Computed values

Q: What does r²SCAN+rVV10 give for C$_{18}$H$_{16}$N$_{4}$O$_{2}$S [P1, no. 1]?
A: The electrons per atom (filled shells, C 2p) is 2.7, the band centre from the valence band top (filled shells, C 2p) is -4.73 eV, the electrons per atom (filled shells, H 1s) is 0.7, the band centre from the valence band top (filled shells, H 1s) is -5.66 eV, the electrons per atom (filled shells, O 2p) is 4.7 and the band centre from the valence band top (filled shells, O 2p) is -2.65 eV.

Task: estimate the r²SCAN+rVV10 result for Ba3 I2 Pb1 [C2/c, no. 15].
Answer: electrons per atom (filled shells, Ba 5p) 6.0, band centre from the Fermi level (filled shells, Ba 5p) -14.43 eV, electrons per atom (filled shells, Pb 6s) 1.8, band centre from the Fermi level (filled shells, Pb 6s) -7.57 eV, electrons per atom (filled shells, Pb 6p) 4.5 and band centre from the Fermi level (filled shells, Pb 6p) -0.66 eV

Q: What does DFT-r2SCAN give for Cl1 O3 Sc1 Te1 [Pnma, no. 62]?
A: The electrons per atom (filled shells, Cl 3p) is 5.6, the band centre from the valence band top (filled shells, Cl 3p) is -1.16 eV, the electrons per atom (filled shells, O 2p) is 5.0 and the band centre from the valence band top (filled shells, O 2p) is -2.28 eV.

Task: estimate the DFT-r2SCAN result for Ge2 Re1 Sc1 [Pbam, no. 55].
Answer: electrons per atom (filled shells, Ge 4p) 2.9 and band centre from the Fermi level (filled shells, Ge 4p) -3.79 eV

Q: What does r²SCAN+rVV10 give for Ca1 I5 Rb1 Zn1 [C2/c, no. 15]?
A: The electrons per atom (filled shells, Rb 4p) is 6.0, the band centre from the valence band top (filled shells, Rb 4p) is -9.79 eV, the electrons per atom (filled shells, Zn 3d) is 10, the band centre from the valence band top (filled shells, Zn 3d) is -6.00 eV, the electrons per atom (filled shells, I 5p) is 5.7 and the band centre from the valence band top (filled shells, I 5p) is -1.17 eV.

Q: What does DFT-r2SCAN give for Al3 Pt4 Si1 Y2 [P$\bar{4}$m2, no. 115]?
A: The electrons per atom (filled shells, Y 4d) is 2.0, the band centre from the Fermi level (filled shells, Y 4d) is -2.70 eV, the electrons per atom (filled shells, Pt 5d) is 9.0, the band centre from the Fermi level (filled shells, Pt 5d) is -4.22 eV, the electrons per atom (filled shells, Al 3p) is 2.2 and the band centre from the Fermi level (filled shells, Al 3p) is -3.65 eV.

Task: estimate the r²SCAN+U result for As2 O9 Pu2 [C222$_{1}$, no. 20].
Answer: electrons per atom (filled shells, Pu 6d) 1.3, band centre from the valence band top (filled shells, Pu 6d) -3.68 eV, electrons per atom (filled shells, Pu 5f) 4.7, band centre from the valence band top (filled shells, Pu 5f) -1.50 eV, electrons per atom (filled shells, As 4s) 0.5 and band centre from the valence band top (filled shells, As 4s) -8.94 eV

Task: estimate the r²SCAN+U result for CsRb2CrF6 [P-1].
Answer: electrons per atom (filled shells, F 2p) 5.7 and band centre from the valence band top (filled shells, F 2p) -3.30 eV

Task: estimate the DFT-r2SCAN result for LaSc2Zn6 [P6/mmm].
Answer: electrons per atom (filled shells, La 5d) 3.2, band centre from the Fermi level (filled shells, La 5d) -2.16 eV, electrons per atom (filled shells, La 4f) 0.2, band centre from the Fermi level (filled shells, La 4f) -1.33 eV, electrons per atom (filled shells, Sc 3d) 2.1 and band centre from the Fermi level (filled shells, Sc 3d) -1.51 eV

Q: What does DFT-r2SCAN give for Al3 Nb2 Pt1 [P6$_{3}$/mmc, no. 194]?
A: The electrons per atom (filled shells, Nb 4d) is 4.3, the band centre from the Fermi level (filled shells, Nb 4d) is -1.88 eV, the electrons per atom (filled shells, Pt 5d) is 8.9, the band centre from the Fermi level (filled shells, Pt 5d) is -4.47 eV, the electrons per atom (filled shells, Al 3p) is 2.3 and the band centre from the Fermi level (filled shells, Al 3p) is -3.82 eV.

Task: estimate the DFT-r2SCAN result for Au4 Ba2 Ga3 Mg1 [P$\bar{4}$m2, no. 115].
Answer: electrons per atom (filled shells, Ga 4p) 2.6 and band centre from the Fermi level (filled shells, Ga 4p) -2.72 eV

Task: estimate the DFT-r2SCAN result for Pt1 Sr2 [P$\bar{6}$2m, no. 189].
Answer: electrons per atom (filled shells, Pt 5d) 9.6 and band centre from the Fermi level (filled shells, Pt 5d) -2.81 eV

Task: estimate the DFT-r2SCAN result for Mg2In3Bi [P-1].
Answer: electrons per atom (filled shells, Bi 6p) 4.3 and band centre from the Fermi level (filled shells, Bi 6p) -2.64 eV

Q: What does r²SCAN+rVV10 give for C$_{10}$H$_{13}$Cl$_{2}$N$_{3}$O$_{4}$ [P$\bar{1}$, no. 2]?
A: The electrons per atom (filled shells, N 2p) is 3.8, the band centre from the valence band top (filled shells, N 2p) is -5.39 eV, the electrons per atom (filled shells, Cl 3p) is 5.1 and the band centre from the valence band top (filled shells, Cl 3p) is -3.13 eV.

Q: What does DFT-r2SCAN give for GdFeON [Pca21]?
A: The electrons per atom (filled shells, Gd 5d) is 1.3, the band centre from the valence band top (filled shells, Gd 5d) is -3.97 eV, the electrons per atom (filled shells, Gd 4f) is 7.1, the band centre from the valence band top (filled shells, Gd 4f) is -4.07 eV, the electrons per atom (filled shells, Fe 3d) is 6.3 and the band centre from the valence band top (filled shells, Fe 3d) is -2.76 eV.

Task: estimate the DFT-r2SCAN result for CaAcSnN3 [Pmmn].
Answer: electrons per atom (filled shells, Sn 5p) 1.3, band centre from the valence band top (filled shells, Sn 5p) -3.38 eV, electrons per atom (filled shells, N 2p) 4.2 and band centre from the valence band top (filled shells, N 2p) -1.93 eV